Computed values

r2SCAN meta-GGA run on orthorhombic Zn₂SiO₄ (zinc silicate) (Pnma, no. 62) finished: mean Bader charge on zinc atoms = 1.40 e, mean Bader charge on silicon atoms = 3.29 e, mean Bader charge on oxygen atoms = -1.52 e
r2SCAN+rVV10 run on triclinic C₁₁H₇ClFN₃O (P1̄, no. 2) finished: mean Bader charge on carbon atoms = 0.33 e, mean Bader charge on hydrogen atoms = 0.17 e, mean Bader charge on oxygen atoms = -1.22 e, mean Bader charge on nitrogen atoms = -0.88 e, mean Bader charge on chlorine atoms = -0.23 e, mean Bader charge on fluorine atoms = -0.69 e
r2SCAN meta-GGA run on monoclinic Pt₂Pd₈Sb (C2/m, no. 12) finished: mean Bader charge on palladium atoms = -0.05 e, mean Bader charge on platinum atoms = -0.19 e, mean Bader charge on antimony atoms = 0.75 e
r2SCAN meta-GGA run on Zr3Ni2Si4 (C2/m) finished: mean Bader charge on zirconium atoms = 1.53 e, mean Bader charge on nickel atoms = -0.87 e, mean Bader charge on silicon atoms = -0.71 e
r2SCAN+rVV10 run on monoclinic KCsSiSe₂S (C2/m, no. 12) finished: mean Bader charge on cesium atoms = 0.80 e, mean Bader charge on potassium atoms = 0.83 e, mean Bader charge on silicon atoms = 2.44 e, mean Bader charge on selenium atoms = -1.32 e, mean Bader charge on sulfur atoms = -1.43 e
r2SCAN+U run on monoclinic CoCrP₂O₈ (P2₁/m, no. 11) finished: mean Bader charge on cobalt atoms = 1.83 e, mean Bader charge on chromium atoms = 1.98 e, mean Bader charge on phosphorus atoms = 3.87 e, mean Bader charge on oxygen atoms = -1.44 e
r2SCAN meta-GGA run on Ba2Sr3Ca9 (Immm) finished: mean Bader charge on barium atoms = 0.69 e, mean Bader charge on strontium atoms = 0.57 e, mean Bader charge on calcium atoms = -0.34 e
r2SCAN meta-GGA run on BaAuZn2Ga (Imm2) finished: mean Bader charge on barium atoms = 1.28 e, mean Bader charge on gold atoms = -0.91 e, mean Bader charge on zinc atoms = -0.11 e, mean Bader charge on gallium atoms = -0.14 e
r2SCAN meta-GGA run on Y2Sc4Si3O2 (I4/mmm) finished: mean Bader charge on yttrium atoms = 1.70 e, mean Bader charge on scandium atoms = 1.57 e, mean Bader charge on silicon atoms = -2.25 e, mean Bader charge on oxygen atoms = -1.48 e
r2SCAN meta-GGA run on triclinic Rb₂B₂P₂O₉ (P1̄, no. 2) finished: mean Bader charge on rubidium atoms = 0.90 e, mean Bader charge on boron atoms = 2.47 e, mean Bader charge on phosphorus atoms = 3.88 e, mean Bader charge on oxygen atoms = -1.61 e
r2SCAN meta-GGA run on orthorhombic BaV₂O₈Se (Pnma, no. 62) finished: mean Bader charge on barium atoms = 1.71 e, mean Bader charge on vanadium atoms = 2.30 e, mean Bader charge on selenium atoms = 2.06 e, mean Bader charge on oxygen atoms = -1.05 e
r2SCAN meta-GGA run on rhombohedral Pd₈YCa₃ (R3m, no. 160) finished: mean Bader charge on calcium atoms = 1.36 e, mean Bader charge on yttrium atoms = 1.73 e, mean Bader charge on palladium atoms = -0.73 e
r2SCAN meta-GGA run on orthorhombic VCdAgO₄ (Pnma, no. 62) finished: mean Bader charge on silver atoms = 0.70 e, mean Bader charge on cadmium atoms = 1.41 e, mean Bader charge on vanadium atoms = 2.24 e, mean Bader charge on oxygen atoms = -1.09 e
r2SCAN meta-GGA run on orthorhombic GaYCaGe (Amm2, no. 38) finished: mean Bader charge on calcium atoms = 1.33 e, mean Bader charge on yttrium atoms = 1.56 e, mean Bader charge on gallium atoms = -1.20 e, mean Bader charge on germanium atoms = -1.70 e
r2SCAN+rVV10 run on C2H6O6S2Zn (Cc) finished: mean Bader charge on zinc atoms = 1.41 e, mean Bader charge on hydrogen atoms = 0.28 e, mean Bader charge on carbon atoms = 0.40 e, mean Bader charge on oxygen atoms = -1.29 e, mean Bader charge on sulfur atoms = 1.93 e
r2SCAN meta-GGA run on orthorhombic SnAuCa (Pnma, no. 62) finished: mean Bader charge on calcium atoms = 1.42 e, mean Bader charge on gold atoms = -1.23 e, mean Bader charge on tin atoms = -0.19 e
r2SCAN meta-GGA run on orthorhombic Al₅PdNiCa (Imm2, no. 44) finished: mean Bader charge on calcium atoms = 1.40 e, mean Bader charge on nickel atoms = -3.64 e, mean Bader charge on palladium atoms = -3.56 e, mean Bader charge on aluminum atoms = 1.16 e
r2SCAN+rVV10 run on RbCaSbBr6 (P312) finished: mean Bader charge on rubidium atoms = 0.86 e, mean Bader charge on calcium atoms = 1.56 e, mean Bader charge on antimony atoms = 1.46 e, mean Bader charge on bromine atoms = -0.65 e
r2SCAN meta-GGA run on tetragonal Al₄NiY₂Ge₂ (I4/mmm, no. 139) finished: mean Bader charge on yttrium atoms = 1.50 e, mean Bader charge on nickel atoms = -4.03 e, mean Bader charge on aluminum atoms = 1.40 e, mean Bader charge on germanium atoms = -2.28 e
r2SCAN meta-GGA run on hexagonal AlRe₃Sc₂ (P6₃/mmc, no. 194) finished: mean Bader charge on scandium atoms = 1.55 e, mean Bader charge on rhenium atoms = -1.57 e, mean Bader charge on aluminum atoms = 1.59 e
r2SCAN meta-GGA run on triclinic Fr₂S₂O₇ (P1̄, no. 2) finished: mean Bader charge on francium atoms = 0.95 e, mean Bader charge on sulfur atoms = 3.96 e, mean Bader charge on oxygen atoms = -1.40 e
r2SCAN meta-GGA run on orthorhombic Ag₅Mg₇Ba (Imm2, no. 44) finished: mean Bader charge on barium atoms = 1.05 e, mean Bader charge on magnesium atoms = 1.13 e, mean Bader charge on silver atoms = -1.78 e
r2SCAN meta-GGA run on tetragonal Al₃Ni₂Ti (P4/mmm, no. 123) finished: mean Bader charge on titanium atoms = 0.75 e, mean Bader charge on nickel atoms = -1.99 e, mean Bader charge on aluminum atoms = 1.07 e
r2SCAN meta-GGA run on tetragonal ThLa₂ (I4/mmm, no. 139) finished: mean Bader charge on lanthanum atoms = 0.28 e, mean Bader charge on thorium atoms = -0.56 e
r2SCAN meta-GGA run on orthorhombic ordered Zr₀.₅Ti₀.₅ (Pmma, no. 51) finished: mean Bader charge on zirconium atoms = 0.09 e, mean Bader charge on titanium atoms = -0.09 e
r2SCAN meta-GGA run on hexagonal SnAgCa (P6̄m2, no. 187) finished: mean Bader charge on calcium atoms = 1.39 e, mean Bader charge on silver atoms = -0.64 e, mean Bader charge on tin atoms = -0.74 e
r2SCAN meta-GGA run on orthorhombic SbO₅P (Fddd, no. 70) finished: mean Bader charge on antimony atoms = 3.20 e, mean Bader charge on phosphorus atoms = 3.90 e, mean Bader charge on oxygen atoms = -1.42 e
r2SCAN+rVV10 run on orthorhombic CCl₃F (Pbca, no. 61) finished: mean Bader charge on carbon atoms = 1.06 e, mean Bader charge on chlorine atoms = -0.13 e, mean Bader charge on fluorine atoms = -0.66 e
r2SCAN meta-GGA run on monoclinic Mn₃Hf₂Si (C2/m, no. 12) finished: mean Bader charge on hafnium atoms = 1.25 e, mean Bader charge on manganese atoms = -0.46 e, mean Bader charge on silicon atoms = -1.11 e
r2SCAN meta-GGA run on hexagonal IrCeGeH (P6̄m2, no. 187) finished: mean Bader charge on cerium atoms = 1.61 e, mean Bader charge on iridium atoms = -1.06 e, mean Bader charge on germanium atoms = -0.31 e, mean Bader charge on hydrogen atoms = -0.24 e
r2SCAN+rVV10 run on orthorhombic Ag(NH₃)₂F·2NH₃ (Pnna, no. 52) finished: mean Bader charge on silver atoms = 0.46 e, mean Bader charge on nitrogen atoms = -1.20 e, mean Bader charge on hydrogen atoms = 0.43 e, mean Bader charge on fluorine atoms = -0.83 e
r2SCAN+rVV10 run on monoclinic Hg₃Tl₂Se₄ (C2/c, no. 15) finished: mean Bader charge on thallium atoms = 0.53 e, mean Bader charge on mercury atoms = 0.36 e, mean Bader charge on selenium atoms = -0.54 e